{"formula": "gaseous PdF3", "case": "name: palladium trifluoride", "xc": "binary-encounter-Bethe (BEB) theory on G0W0 levels//ωB97X-D3(BJ)", "remark": "not checked against measurements", "electron-impact ionization rate coefficient (Maxwellian electrons, kT = 2 eV) [m³/s]": 4.3e-17, "electron-impact ionization rate coefficient (Maxwellian electrons, kT = 3 eV) [m³/s]": 6.1e-16, "electron-impact ionization rate coefficient (Maxwellian electrons, kT = 5 eV) [m³/s]": 5.9e-15, "electron-impact ionization rate coefficient (Maxwellian electrons, kT = 10 eV) [m³/s]": 4.2e-14}
{"formula": "TaO(OH)₂–OTaO(OH)₂ + H2O (aqueous Ta–O cleavage, Ta₂O₅ cluster model)", "case": "neat H₂O, hydrolytic route, 4 added explicit H₂O", "xc": "r²SCAN-D4/SMD//B3LYP-D4", "remark": "this method missed its lab check; the change with temperature is unreliable; the metal has fewer neighbors than in many solids, so may react far more easily than its film; the metal may hold too few waters; ωB97M-V's barriers on metals are below measured ones; forms with a further bridge, which can be much lower, were left out", "log10 of the Eyring rate per bond in s⁻¹ (80 °C, in pure water)": 3.2, "log10 of the Eyring rate per bond in s⁻¹ (160 °C, in pure water)": 4.9}